{"formula": "monoclinic C7H4BrN3O2", "sg": "No. 14", "xc": "r2SCAN+rVV10", "average Bader charge of C [e]": 0.29, "average Bader charge of H [e]": 0.32, "average Bader charge of O [e]": -0.51, "average Bader charge of N [e]": -0.76, "average Bader charge of Br [e]": -0.01}
{"formula": "monoclinic Rb3LaDy2Te6", "sg": "No. 12", "xc": "r2SCAN+rVV10", "minimum Dy–Te interatomic distance [Å]": 3.10, "minimum La–Te interatomic distance [Å]": 3.22, "minimum Rb–Te interatomic distance [Å]": 3.56}
{"formula": "rhombohedral FeCuZn2", "sg": "No. 166", "xc": "r2SCAN", "ρλ product along the least favorable axis [×10⁻¹⁶ Ω m²]": 26.9}
{"formula": "triclinic La[B(OH)4](SO4)·H2O", "sg": "No. 2", "xc": "r2SCAN+rVV10 shifted to the HSE06 gap", "absorption threshold for vertical transitions at α = 1 μm⁻¹ [eV]": 7.87, "computed E_onset − E_g [eV]": 0.12, "absorption threshold for vertical transitions at α = 10 μm⁻¹ [eV]": 8.02, "optical absorption coefficient for vertical transitions at a wavelength of 589 nm [per μm]": 0.00, "photovoltaic efficiency limit of a 0.5 μm film from direct optical transitions [%]": 0.0}
{"formula": "miguelromeroite (Mn5(HAsO4)2(AsO4)2·4H2O)", "xc": "HSE06", "magnitude of the largest Mn magnetic moment within atomic spheres [Bohr magnetons]": 4.27}
{"formula": "monoclinic Ba3AlN3", "sg": "No. 14", "xc": "r2SCAN", "electron band mass [m₀]": 1.70}
{"formula": "CuTi2O5", "sg": "C2/c", "xc": "r2SCAN", "compression modulus [GPa]": 171}
{"formula": "hexagonal SrRh3Ge2", "sg": "No. 191", "xc": "r2SCAN", "real part of the dielectric function at 633 nm": -3.0, "dielectric loss factor ε″ at 633 nm wavelength": 19}
{"formula": "trigonal RbNiScCl6", "sg": "No. 149", "xc": "HSE06", "computed band-gap energy [eV]": 4.59}
{"formula": "tetragonal ScHfRuZn", "sg": "No. 99", "xc": "r2SCAN", "3d orbital population per Zn atom (occupied states)": 9.9, "barycentre of the filled part of the Zn 3d band referenced to the Fermi energy [eV]": -7.27}
{"formula": "La2Co2PdP4", "sg": "P-4m2", "xc": "r2SCAN", "barycentre of the filled part of the Pd 4d band referenced to the Fermi energy [eV]": -3.37, "3p orbital population per P atom (occupied states)": 3.6, "barycentre of the filled part of the P 3p band referenced to the Fermi energy [eV]": -3.95}
{"formula": "monoclinic Mg8NiZn2", "sg": "No. 12", "xc": "r2SCAN", "stiffness coefficient c11 [GPa]": 87.2, "stiffness coefficient c12 [GPa]": 20.0, "stiffness coefficient c13 [GPa]": 31.1, "stiffness coefficient c22 [GPa]": 104, "stiffness coefficient c23 [GPa]": 36.1, "stiffness coefficient c33 [GPa]": 89.5}
{"formula": "hexagonal BaCdGe", "sg": "No. 194", "xc": "r2SCAN", "formation enthalpy [eV atom⁻¹]": -0.58}
{"formula": "tetragonal Ba2Zn3Al4Si", "sg": "No. 115", "xc": "r2SCAN", "real part of the dielectric function at 633 nm": 0.29, "dielectric loss factor ε″ at 633 nm wavelength": 24}
{"formula": "monoclinic Y2MgAg6", "sg": "No. 12", "xc": "r2SCAN", "L*": 76, "redness (a*)": -2, "CIELAB b* (+ yellow, − blue)": 3, "CIE 1976 a,b chroma": 3}
{"formula": "L21 GdPd2In", "xc": "r2SCAN", "real part of the dielectric function at 633 nm": -4.9, "dielectric loss factor ε″ at 633 nm wavelength": 4.5}